| crystal | space group | case | theory | remark | result |
|---|---|---|---|---|---|
| pentatitanium trisilicide (Ti$_{5}$Si$_{3}$) | #193 | Ir hopping between interstitial positions | RPBE on r²SCAN geometries | not checked against measurements; a structure wasn't relaxed in its final electronic state | activation energy for migration in the [001] direction 0.36 eV; migration barrier in all three dimensions 2.30 eV; transition-state solution energy of Ir, highest saddle, vs. elemental bulk Ir 0.92 eV |
| HI* on Mo(110) with C5H5 preadsorbed at 2.3 nm⁻² | - | periodic surface cell of 1.75 square nanometres | rev-vdW-DF2 | - | d$_{min}$(I–Mo), adsorbate I to surface Mo 2.85 Å; length of the I–H bond in the adsorbed state 1.83 Å |
| alpha-aluminium oxide | - | C$_{O}$-Ge$_{Al}$ pair, charge +1, spin 1, about C1 symmetry, nucleus: Al with 5 O at 1.82 to 2.04 Å and 1 C at 2.11 Å, 2.11 Å from the atom with the most spin | PBEsol on HSE06 geometries | - | ²⁷Al C$_{Q}$ -4.23 MHz; local spin population from Voronoi analysis 0.039 electrons |
| intermediate 2 for water attack cleaving the Si–O bond of Si(OH)$_{2}$F–OSiH$_{3}$, a cluster model of SiO$_{2}$, in aqueous solution | - | 4 further explicit waters, in pure water, associative path; at this point: adduct | B3LYP-D4/C-PCM | - | Si–O(leaving group) distance 1.765 Å |